amorphous SiO2 surface model (OH coverage = 4.1 nm⁻²), gain peak (mostly the C-H stretch of CH2 bonded to C and N; the higher in wavenumber of 2 such) in the infrared difference spectrum (after less before, reacting groups only, field normal to the surface, 20 cm-1 line width) of the step O-H* + SiMe3(NC4H8) → O-SiMe2(NC4H8)* + CH4, 1.5 nm² per periodic cell
functional: r2SCAN+rVV10
remark: not checked against measurements; one small patch, and a learned potential made the glass; the product may have lower forms
integrated absorption intensity A gained per cell, as for one IR line of equal height: 8.6 km/mol

first transition state in the aqueous cleavage of the Si-O bond of Si(OSiH3)2(O⁻)-OSiH3 (a cluster model of SiO2 in an alkali) by OH⁻, 3 further explicit waters, etchant at 1 mol/L, associative path; at this point: Si-O forms and H transfer
functional: ωB97M-V/SMD//B3LYP-D4
remark: continuum solvation is poor at so high a charge
Si(central)–O(leaving) Wiberg index: 0.66
IAO charge on the central Si atom: 1.81 e
IAO charge q(O) of the leaving atom: -1.02 e
Si-O WBO (bond being formed): 0.27

AlOs in Pm-3m, freestanding 0.96-nm-diameter nanowire oriented along the [111] direction, 28 atoms/cell, cell formula Al14Os14
functional: RPBE on rescaled r2SCAN geometries
remark: this method missed its lab check on elements' work functions
work function: 4.72 eV

amorphous indium gallium zinc oxide with an atomic ratio of In:Ga:Zn = 3:2:1, O atom (bonded to 3 In; 3.84 Å from the defect) at interstitial H (charge -1; as a hydroxyl; nearest metals Ga at 2.3 Å, In at 2.3 Å, In at 2.6 Å, In at 2.9 Å and Ga at 2.9 Å)
functional: LAK on r2SCAN geometries
remark: such values missed their lab check; a learned potential made the glass; it may ionize in a larger cell; metals trap two of the electrons, and in HSE06 such forms are almost never as stable as charge +1
NQCC C_Q for ¹⁷O: 1.80 MHz

dissociation of adsorbed MoF5 into adsorbed MoF4 and F on the Mo-covered, Si-terminated Mo3Si(110) surface (17.7 Mo nm⁻²), slab cell with a surface area of 1.35 nm²
functional: rev-vdW-DF2
remark: this method missed its lab check on clean surfaces' barriers; the clean surface's value is doubtful; further bonds break past the saddle
ETS(covered) − ETS(clean), both relative to the gas phase: -3.07 eV

Langmuir–Hinshelwood step N2H4* + F* → NH2NH* + HF* on the (111) surface of Rh precovered with 9.9 F per nm², slab cell with a surface area of 1.01 nm²
functional: harmonic transition-state theory on r2SCAN+rVV10//rev-vdW-DF2
remark: the same calculation in rev-vdW-DF2 missed its lab check on clean surfaces' barriers; an adsorbed state may be short-lived; the slab's lower magnetic state isn't used
log10(k_rev/s⁻¹) at 300 °C, per site at unit coverages: 5.9

isolated slab with 8 metal-atom layers built from bulk antipolar Pbca Hf0.5Zr0.5O2 in the (011) orientation, 6 H2O adsorbed on each side of the slab per 73 Å² cell, Hf and Zr on alternating planes, indexed to a 10.0 × 5.2 × 5.1 Å bulk cell
functional: r2SCAN+rVV10
remark: not checked against measurements; some molecules are loosely bound and turn easily; sensitive to the arrangement of H
mean Bader charge of H2O bound to no cations (at the face with the higher vacuum level): -0.01 e
average bond length of H2O bonded to 1 cation on the surface with the higher vacuum level: 2.30 Å
average net Bader charge of H2O with 1 cation neighbor at the higher-vacuum-level surface: 0.01 e

perovskite SrZrO3 with 1 La and 1 Na both substituting for Sr per 8 formula units, lowest-energy configuration found, zero stress, space group Pm, pseudocubic axes a ≤ b ≤ c, single-domain response at 0 K and constant strain
functional: DFT (PBEsol)
remark: the same calculation in r2SCAN+rVV10 missed its lab check; the cell is polar, so this may be a frozen ferroelectric's response
lowest principal static dielectric constant: 33.6
intermediate principal static dielectric constant: 36.8
maximum principal static relative permittivity: 40.4

reaction 49/13 ZrAl3(s) + Zr(N(CH3)2)3Cp(g) → 27/13 Al4C3(s) + 3 AlN(s) + 62/13 ZrC(s) + 23/2 H2(g)
functional: r2SCAN+rVV10//rev-vdW-DF2
remark: this method missed its lab check, putting depositions too far uphill
reaction energy from total electronic energies: -9.88 eV
ΔG_rxn (200 °C, each gas at 1 bar): -17.55 eV
ΔG_rxn (300 °C, each gas at 1 bar): -18.59 eV
ΔG_rxn (400 °C, each gas at 1 bar): -19.66 eV

4H-SiC in P63mc, Mg on Si's site next to interstitial C, on the quasi-cubic site of Si, net spin 1 μB at charge +1 and 0 μB at charge 0, in a metastable form at charge +1
functional: HSE06 hybrid DFT
(+1/0) charge transition level above the VBM: 0.23 eV
(+1/0) charge transition level below the CBM: 2.91 eV

an O vacancy with added H near the interface of Al2O3 on GaN(0001), 4.8 Å into the amorphous Al2O3 from interface 1, the Ga face, (0001), of GaN against Al2O3
functional: HSE06 hybrid DFT
remark: one site in one model; includes a wider rearrangement of the stack; the defect moves or rebonds away from this site; a lower structure may be missing; the passivant doesn't stay bonded at the defect; not checked against measurements
binding energy of H in the p-type limit (EF at the GaN VBM, free-atom reference, positive if bound): 3.66 eV
H removal energy referenced to the free atom at EF = (Ec + Ev)/2 of GaN (positive if bound): 2.06 eV

amorphous indium gallium zinc oxide with an atomic ratio of In:Ga:Zn = 2:3:1, O atom (bonded to 2 In, 1 Ga and 1 Zn at 1.89 to 2.30 Å), pristine, quenched model 3
functional: r2SCAN with semicore states
remark: such values missed their lab check; a learned potential made the glass; the sign means little, as η is near 1
NQCC C_Q for ¹⁷O: -1.65 MHz

zinc-blende ZnS in F-43m, Ag on Zn's site next to Cl on S's site, in its lowest form at each charge
functional: r2SCAN meta-GGA
remark: not checked against measurements
(+1/0) charge transition level above the VBM: 0.01 eV
∂(ε(+1/0) − E_VBM)/∂P: -8 meV/GPa
pressure coefficient of EC − ε(+1/0): 67 meV/GPa

amorphous In-Zn oxide (In:Zn = 1:2), metal with a share of the trapped electrons at an O vacancy holding one H (charge -1; with two electrons trapped on metals)
functional: r2SCAN ΔSCF
remark: not checked against measurements; a learned potential made the glass; without the cell's charged background, about 0.2 eV higher per unit of positive charge; most sites may ionize in a larger cell; some sites include a lasting rearrangement of the glass; most sites are probably less stable than at charge +1
average In 3d chemical shift at 21 indium sites from the mean indium binding energy in the defect-free film: -0.45 eV
minimum In 3d core-level shift (CLS) across 21 In sites, referenced to the mean In binding energy in the defect-free film: -0.78 eV
In 3d BE shift vs. the defect-free film's In mean (highest of 21 sites occupied by In): 0.00 eV
ΔEB(In 3d) relative to the In average in the defect-free film (mean of the 6 sites coordinated to 3 O): -0.44 eV
ΔEB(In 3d) relative to the In average in the defect-free film (mean of the 10 sites coordinated to 4 O): -0.49 eV
average Zn 2p chemical shift at 19 zinc sites from the mean zinc binding energy in the defect-free film: 0.01 eV

N replacing O near the interface of an amorphous Al2O3 layer on amorphous InGaZnO4, within a-Al2O3, 1.4 Å beyond interface 2, first shell of 3 Al
functional: HSE06 hybrid DFT
remark: one site in one model; not converged with the cell's size; this method missed its lab check
effective U for charge state +1: -0.39 eV

monoclinic ZrO2, Hf_i diffusion, path: the lowest for long-range travel along one line, charge +2
functional: r2SCAN meta-GGA
remark: not checked against measurements
migration barrier: 2.45 eV